First-principles data

crystal & system & theory & remark & result \\
\hline
(100) surface of silicon, initially bare with p(2×2) buckled dimers, after addition of 13.5 fluorine atoms per square nanometer & one impact of a neutral 50 eV Ar atom, incident at 75° from the normal, on a line that passes 1.42 Å from F 0.9 Å above the top and 1.69 Å from F 0.3 Å above the top, slab at 0 K, at the moment of the greatest force on the projectile & r²SCAN molecular dynamics & one trajectory, not a mean & force F exerted on the projectile 14.2 eV/Å; distance r from the incident particle to the nearest F atom 1.79 Å; instantaneous penetration depth of the projectile from the topmost host atom (negative above it) -2.45 Å; projectile kinetic energy Ek 44.69 eV \\
wurtzite Al₀.₆₇Sc₀.₃₃N with 16.7% B on the cation sublattice & 0 GPa, one Al₂₄Sc₁₆B₈N₄₈ quasirandom supercell, spatially uniform +P to −P switching through P6_3/mmc & r²SCAN+rVV10 & - & cell volume per cation at the saddle point 21.21 Å3; c/a ratio in the transition-state geometry 1.341; calculated Eg (at the transition state) 1.40 eV \\
the gas-phase reaction WMeCl5 → WCl5 + Me & - & ωB97M(2)//PBE0-D3(BJ) & spin-orbit coupling is treated only roughly & enthalpy of bond dissociation at 298 K 104.6 kJ/mol \\
a-InZnO (In:Zn = 1:1) & Zn atom (bonded to 4 O; 3.26 Å from the defect) at an O vacancy (charge +2; the missing O was bonded to 1 In and 3 Zn; nearest metals Zn at 1.9 Å, In at 2.1 Å, Zn at 2.2 Å, Zn at 3.1 Å and Zn at 3.2 Å) & r2SCAN & such values missed their lab check; a learned potential made the glass & C_Q(⁶⁷Zn) -22.1 MHz; η (EFG) 0.83 \\
the gas-phase dissociative ionization e⁻ + Mg(NMe2)(OH) → Mg(OH)⁺ + NMe2 + 2 e⁻ & - & CCSD(T)//ωB97X-D3(BJ) & not checked against measurements & thermochemical threshold Eth(0 K) 10.33 eV \\
SiF4 adsorbed on Si-terminated C54-TiSi2(111) & - & rev-vdW-DF2 & - & adsorption-induced change in zero-point energy 0.02 eV; net Bader charge of the adsorbate -0.05 e; ΔΦ (after minus before adsorption) at one adsorbate per 1.36 nm² -0.01 eV; top harmonic vibrational frequency of the adsorbed species 982 cm^-1 \\
trivalent silicon defect bonded to three Si atoms near the interface of Hf₀.₅Zr₀.₅O₂/SiO₂ on Si(001) & 0.7 Å into the Si from interface 4, the lower (001) face of Si against SiO2, Fermi level at the VBM of Si, against H2 molecules & HISS & one site in one model; not checked against measurements & formation energy in charge state +1, referenced to the H-passivated site 1.11 eV; formation energy in charge state 0, referenced to the H-passivated site 1.12 eV; formation energy in charge state -1, referenced to the H-passivated site 2.22 eV \\
amorphous HfO2 with 6.7 OH per nm² & surface O atom (bonded to 3 Hf; 3.9 Å below the adsorbate-free surface's top heavy atom) beside reacted MoOCl4 (split into Cl3MoO (on O) and Cl (on Hf)), coverage 0.84 per nm² & r²SCAN ΔSCF on r²SCAN+rVV10 geometries & its lab check passed, but had no case like this; one small patch, and a learned potential made the glass; other products may be lower & O 1s XPS peak position on a binding-energy scale zeroed at the adsorbate-free surface's vacuum level and calibrated with one measured line 534.16 eV; XPS chemical shift of O 1s from the substrate component -0.19 eV; initial-state part of BE(O 1s) − BE(substrate O 1s) -0.25 eV; final-state contribution to the O 1s core-level shift relative to the substrate peak 0.06 eV \\